{"compound": "tetragonal RhPtW", "space_group": "P4/nmm", "method": "DFT-LDA", "average DOS within approximately ±0.2 eV of the Fermi level [states/eV per atom]": 1.140}
{"compound": "Ba3P2O8", "space_group": "R-3m", "method": "r²SCAN", "wavenumber of the lowest-lying optical phonon at the Brillouin zone centre (negative if imaginary) [cm⁻¹]": 66.86, "mean electronic dielectric constant ε_∞": 3.111, "long-wavelength index of refraction (isotropic average)": 1.764, "birefringence (n_e − n_o)": -0.006, "measured": "refractive index 1.645 (at 589 nm, greatest principal value)"}
{"compound": "tetragonal ZnRuCa2O6", "space_group": "I4/m", "method": "HSE", "net magnetic moment μ [μB per atom]": 0.20}
{"compound": "Ca3Mg2Cu2As4", "space_group": "P-3m1", "method": "GGA-PBEsol", "Voigt–Reuss–Hill shear modulus [GPa]": 43.38, "Hill Young's modulus E_H [GPa]": 105.6, "elastic constant C11 [GPa]": 141.3, "elastic constant C12 [GPa]": 44.31, "elastic constant C13 [GPa]": 30.12}